Computed values

reaction AlH(hfac)* → Al(hfac)* + H* on Al/Cu-terminated θ-CuAl2(101), hfac: hexafluoroacetylacetonate by rev-vdW-DF2 (remark: this method missed its lab check) -> ETS − EIS, with the adsorbed reactant as initial state 0.75 eV
2×1-reconstructed Si(100) slab with both atoms of every dimer singly Cl-terminated, C atom (in C13H17HfO; bonded to 3 C and Hf; one of 2 alike) of reacted Hf(MeCp)2Me(OMe) (split into C13H17ClHfO (with Cl from the slab, with no bond to the surface) and CH3 (on Si)), 0.42 nm⁻² coverage by r2SCAN+rVV10 (remark: other products may be lower) -> shortest C-C bond distance 1.42 Å, d_max(C–C) 1.49 Å, d_C-Hf 2.53 Å, height h above the top non-H atom of the adsorbate-free slab 4.4 Å
α-Al₂O₃, Hg_Al defect, net magnetization 1 μB (q = +2), 2 μB (q = +1) by HISS (remark: such values missed their lab check) -> vertical emission energy for radiative capture of an electron by the defect in charge state +2 7.44 eV, vertical optical ionization energy, hole to the valence band, initial charge state +2 2.00 eV
O vacancy near the interface in HfO₂/SiO₂/Si(110), 4.8 Å into the amorphous HfO2 from interface 2, the first interface of SiO2 with HfO2, total charge +1, reaction: H in the O vacancy → the vacancy + H on a nearby anion by r2SCAN + harmonic transition-state theory (remark: one path at one site in one model; only H's modes are counted; no tunnelling; not checked against measurements) -> kf,H/kf,D at 125 °C 1.5, kf,H/kf,D at 400 °C 1.5
SiO₂ in the α-cristobalite phase with 4.9 Cl atoms per nm² on its (101) facet, one impact of a neutral 25 eV Ar atom, incidence ⊥ surface, Cl 1.52 Å off the incident axis at height 1.5 Å, Si 1.48 Å off it at depth 0.5 Å, slab T = 0 K, depth from the top host atom (+ below, − above) by r2SCAN molecular dynamics (remark: one trajectory, not a mean) -> slab KE at t = 34 fs 6.33 eV, slab KE at t = 42 fs 8.19 eV, slab KE at t = 58.5 fs 7.21 eV, slab KE at t = 83.8 fs 7.50 eV, slab KE at t = 115.4 fs 7.28 eV, slab KE at t = 198.5 fs 9.08 eV
initially bare Cu(111), then modified (added S: 18.2 per nm²), recoil ejection of S from the surface, kick along the outward normal to the S atom, which has 3 S-Cu bonds to the surface and is outermost, 0.66 nm² cell at 0 K, one trajectory after a recoil of 5.235 eV by r2SCAN molecular dynamics -> vertical rise Δz of S at 9.6 fs 0.52 Å, vertical rise Δz of S at 21.47 fs 1.05 Å, vertical rise Δz of S at 37.21 fs 1.57 Å, vertical rise Δz of S at 54.62 fs 2.01 Å, vertical rise Δz of S at 84.21 fs 2.54 Å, vertical rise Δz of S at 122.43 fs 3.02 Å
H-containing amorphous SiBCN (8 at.% H, simulated as Si₂₈B₂₄N₅₄C₈H₁₀), reaction B-N + CH3OH → B-OCH3 + H-N of one molecule with one B-N bond, at one 1.51 Å bond picked as typical, with the attacked B bonded to 2 N and 1 C, and the leaving N to 1 B and 2 Si at angles of 124° and 140° to the bond, in the product by r2SCAN+rVV10 (remark: the glass is a bond-switching model; the attacked bond doesn't fully break) -> Bader charge on the attacked B atom 2.23 e, Bader charge on the leaving N atom -1.87 e, Bader charge of the oxygen from the molecule -1.34 e, transferred-H Bader charge 0.40 e
reaction CH₃OH* → CH₃* + OH* on Rh(111) precovered with 1.3 acac per nm², 1.57 nm² cell, acac: acetylacetonate by r2SCAN+rVV10//rev-vdW-DF2 (remark: the same calculation in rev-vdW-DF2 missed its lab check on clean surfaces' barriers; the slab's lower magnetic state isn't used; the clean surface's cell may differ in width) -> TS energy shift, covered minus clean surface, gas-referenced -0.07 eV
an O vacancy with added 2 H near the interface of SiO2 on the polar faces of 4H-SiC, 3.1 Å into the amorphous SiO2 from interface 1, the Si face, (0001), of 4H-SiC against SiO2 by HISS (remark: one site in one model; its depth differs with its charge; not checked against measurements) -> energy released on binding 2 free H atoms at constant charge 0 6.13 eV, binding energy (positive if bound) relative to 2 free H atoms (Fermi level at mid-gap of 4H-SiC) 6.13 eV, binding energy (positive if bound) relative to 2 free H atoms (Fermi level at the CBM of 4H-SiC) 6.13 eV
zinc-blende InAs (F-43m), Cr on In's site, charge +1, 2 unpaired electrons by HSE06 -> on-site IFC of Cr (isotropic) 8.4 eV/Å²
In-Ga-Zn oxide (amorphous, 2:3:1 metal atomic ratio), O atom (bonded to 2 In and 1 Ga; to 3 In and 1 Ga without the defect; 2.95 Å from the defect) at interstitial H (charge +1; as a hydroxyl; nearest metals Ga at 2.4 Å, Ga at 2.5 Å, In at 2.7 Å, Ga at 2.9 Å and Ga at 3.0 Å) by r2SCAN (remark: not checked against measurements; a learned potential made the glass; without the cell's charged background, about 0.2 eV higher per unit of positive charge; with the core hole its sign may differ) -> initial-state O 1s core-level binding energy shift relative to the O average in the defect-free film 0.06 eV, initial-state O 1s core-level binding energy shift relative to the same atom in the defect-free structure 0.12 eV
a bilayer of H-MoSeTe (Te-Mo-Se from the bottom) on H-MoSeTe (Se-Mo-Te from the bottom) in AbA BaB stacking, sites lettered from the bottom, anions in capitals by r2SCAN+rVV10 (remark: not checked against measurements) -> interlayer gap Δz between the interfacial atomic planes 3.587 Å, rigid-layer shear mode frequency 17.6 1/cm, ω_LBM (rigid layers) 26.4 1/cm
atomistic model 2 of the all-amorphous SiO₂-on-InGaZnO₄ stack, O atom (bonded to 1 H at 0.97 Å and 1 Si at 1.58 Å with an angle of 128°; bonded to the added H; 4.2 Å into the amorphous SiO2 from the interface) at an O vacancy with added H (charge +3; 4.6 Å into the amorphous SiO2 from the interface) in a stack by HSE06 (remark: one small model of the interface; includes a wider rearrangement of the stack; atoms move off their sites; the passivant doesn't stay bonded at the defect) -> IAO atomic charge of oxygen in the electronic ground state -0.83 e
(0001) face of wurtzite-structure ZnO after hydroxylation, carrying 5.6 OH bridges per nm², surface Zn atom (bonded to 3 O, and to O of the adsorbate; 1.3 Å below the adsorbate-free surface's top heavy atom) beside the adsorbed product of the step O-ZnEt* + H2O2 → O-Zn(OEt)* + H2O (earlier: ZnEt2 binds at O-H and loses Et as C2H6), 0.92 nm⁻² coverage by r2SCAN ΔSCF on r2SCAN+rVV10 geometries (remark: its lab check passed, but had no case like this; the slab has an unscreened polarization field; the product may have lower forms) -> final-state contribution to the Zn 2p3/2 core-level shift relative to the substrate peak 0.12 eV
amorphous indium-zinc oxide (1:2 In:Zn), Zn atom (bonded to 4 O at 1.92 to 2.06 Å), sample 5, generated by quenching, no defect introduced by LAK on r2SCAN geometries (remark: such values missed their lab check; a learned potential made the glass) -> C_Q(⁶⁷Zn) 21.7 MHz
GaP, nearest-neighbor Si_Ga–Si_Ga pair, charge +1, spin 1/2, about C2v symmetry, nucleus: Ga with 4 P at 2.35 to 2.39 Å, 3.78 Å from the atom with the most spin, mean of 4 alike by HSE06 (remark: the isotropic part lacks core polarization) -> smallest-magnitude principal value of the ⁶⁹Ga hyperfine tensor 14.0 MHz, gallium-69 hyperfine parameter along the principal axis of second-strongest coupling 15.7 MHz, ⁶⁹Ga A-tensor eigenvalue of largest magnitude 16.1 MHz